Computed values

Task: estimate the HSE06 hybrid DFT result for BiAuTe2 [R-3m, no. 166].
Answer: computed band-gap energy 1.3 eV

Task: estimate the r2SCAN meta-GGA result for Ti2IrZn2 [Cmmm, no. 65].
Answer: ρλ product along the least favorable axis 32.4 ×10⁻¹⁶ Ω m²